Simulation summary

formula, system, theory, DD-RSH-CAM Ec − Ec(GaAs) [eV], valence band barrier ΔEv for holes from GaAs calculated with DD-RSH-CAM [eV], limiting band offset for confining carriers in GaAs (DD-RSH-CAM) [eV]
chalcopyrite MgGeAs2, "(110) surface plane, against: GaAs", band alignment in DD-RSH-CAM (as a correction to r2SCAN), 0.04, 0.13, 0.04